Simulation summary

- magnesium aluminate [R3m], Ge substituting for Al (6-fold site), 12.5% Ge: revPBE theoretical largest E$_{g}$ near the Fermi energy 2.646 eV, theoretical energy separation between the highest filled and lowest empty states 0.000 eV
- HfS$_{2}$SnTe$_{2}$ [P3m1], Ga substituting for Sn, under -0.5% of biaxial strain in the (0001) plane, 1 in 4: MACE-MPA-0 (machine-learned potential) (remark: doubtful: it includes the strain energy of another functional's geometry) ΔE$_{sub}$ -0.28 eV
- AlIn$_{2}$N$_{3}$ [P3m1], C substituting for N (site 1 of 6), 1 in 18: DFT (PBE) theoretical largest E$_{g}$ near the Fermi energy 0.270 eV, theoretical energy separation between the highest filled and lowest empty states 0.000 eV
- ordered Ge$_{0.5}$Si$_{2.5}$N$_{4}$ [Pm]: DFT (PBE) cell parameter a 7.718 angstrom, lattice constant b 2.955 angstrom, cell length c 7.741 angstrom